DFT-r2SCAN gives ZrNi₄Si₂ in P4₂/mnm, No. 136 a nearest neighbours (Ni–Si) of 2.29 Å and a nearest neighbours (Zr–Si) of 2.75 Å. DFT-r2SCAN predicts that BaMg₉Zn₂ in I4₁/amd, No. 141 has a nearest neighbours (Mg–Zn) of 2.89 Å and a nearest neighbours (Ba–Mg) of 3.76 Å. DFT-r2SCAN predicts that Sr₅LaIn₆ in Cmmm, No. 65 has a nearest neighbours (La–In) of 3.42 Å and a nearest neighbours (Sr–In) of 3.46 Å. DFT-r2SCAN gives Ba₃PbTa₂O₉ in P3̄m1, No. 164 a nearest neighbours (Ta–O) of 1.90 Å, a nearest neighbours (Pb–O) of 2.44 Å and a nearest neighbours (Ba–O) of 2.89 Å. r2SCAN+rVV10 predicts that NdBrCl2 in P21/m has a nearest neighbours (Nd–Cl) of 2.89 Å and a nearest neighbours (Nd–Br) of 3.04 Å. r2SCAN+rVV10 predicts that TbErCl₆ in C2, No. 5 has a nearest neighbours (Er–Cl) of 2.61 Å and a nearest neighbours (Tb–Cl) of 2.65 Å. DFT-r2SCAN predicts that Ca₂Rh₂Zn₃Ga in Cm, No. 8 has a nearest neighbours (Rh–Ga) of 2.47 Å, a nearest neighbours (Rh–Zn) of 2.51 Å and a nearest neighbours (Ca–Rh) of 3.00 Å. DFT-r2SCAN gives HfTi₂NiPd₃As₄ in Pm, No. 6 a nearest neighbours (Ni–As) of 2.40 Å, a nearest neighbours (Pd–As) of 2.43 Å, a nearest neighbours (Ti–As) of 2.49 Å and a nearest neighbours (Hf–As) of 2.68 Å. r2SCAN+rVV10 gives RbTl₂U₃Se₈ in Cm, No. 8 a nearest neighbours (U–Se) of 2.77 Å, a nearest neighbours (Tl–Se) of 3.04 Å and a nearest neighbours (Rb–Se) of 3.25 Å. DFT-r2SCAN gives Ce2NHCl2 in Ibam a nearest neighbours (Ce–N) of 2.30 Å, a nearest neighbours (Ce–H) of 2.51 Å and a nearest neighbours (Ce–Cl) of 3.09 Å. DFT-r2SCAN predicts that YCo₄Si in P6̄m2, No. 187 has a nearest neighbours (Co–Co) of 2.38 Å, a nearest neighbours (Co–Si) of 2.38 Å and a nearest neighbours (Y–Co) of 2.91 Å. DFT-r2SCAN gives ScPd₂Al in P6₃/mmc, No. 194 a nearest neighbours (Pd–Al) of 2.57 Å and a nearest neighbours (Sc–Pd) of 2.84 Å. r2SCAN+rVV10 predicts that Cs₂K₂OCl₂ in I4/mmm, No. 139 has a nearest neighbours (K–O) of 2.56 Å, a nearest neighbours (Cs–O) of 2.73 Å and a nearest neighbours (K–Cl) of 3.36 Å. DFT-r2SCAN gives Na₃MnSb₂Se₆ in C2/m, No. 12 a nearest neighbours (Mn–Se) of 2.72 Å, a nearest neighbours (Sb–Se) of 2.83 Å and a nearest neighbours (Na–Se) of 2.99 Å. r2SCAN+rVV10 gives Ba₂Pt₄InBi₃ in P4̄m2, No. 115 a nearest neighbours (Pt–Bi) of 2.76 Å, a nearest neighbours (Pt–In) of 2.76 Å and a nearest neighbours (Ba–Pt) of 3.57 Å. DFT-r2SCAN predicts that LaYCuAg in P4mm, No. 99 has a nearest neighbours (Y–Cu) of 2.97 Å, a nearest neighbours (Y–Ag) of 3.09 Å and a nearest neighbours (La–Cu) of 3.21 Å. DFT-r2SCAN gives Mg₇(HAsO₄)₄(AsO₄)₂ in P1̄, No. 2 a nearest neighbours (H–O) of 1.01 Å, a nearest neighbours (As–O) of 1.66 Å and a nearest neighbours (Mg–O) of 2.00 Å. DFT-r2SCAN gives NbV in Pm3̄m, No. 221 a nearest neighbours (Nb–V) of 2.75 Å. DFT-r2SCAN gives CaIn₅ in Immm, No. 71 a nearest neighbours (In–In) of 3.01 Å and a nearest neighbours (Ca–In) of 3.28 Å. r2SCAN+rVV10 gives Zr(BH₄)₄ in P4̄3m, No. 215 a nearest neighbours (B–H) of 1.19 Å and a nearest neighbours (Zr–H) of 2.14 Å. DFT-r2SCAN gives Hf₃CuN in Cmcm, No. 63 a nearest neighbours (Hf–N) of 2.24 Å and a nearest neighbours (Hf–Cu) of 2.70 Å. r2SCAN+U+rVV10 gives NiBrF2 in R-3m a nearest neighbours (Ni–F) of 2.01 Å and a nearest neighbours (Br–Br) of 3.03 Å. r2SCAN+rVV10 gives C26H22N2O10S2 in P-1 a nearest neighbours (H–O) of 0.99 Å, a nearest neighbours (H–N) of 1.04 Å, a nearest neighbours (C–H) of 1.08 Å, a nearest neighbours (C–O) of 1.22 Å, a nearest neighbours (C–C) of 1.35 Å and a nearest neighbours (O–S) of 1.46 Å. r2SCAN+rVV10 gives C₂H₁₀N₂O₁₂S₄Zn₃ in C2/c, No. 15 a nearest neighbours (N–H) of 1.03 Å, a nearest neighbours (H–C) of 1.09 Å, a nearest neighbours (S–O) of 1.53 Å and a nearest neighbours (Zn–O) of 1.94 Å.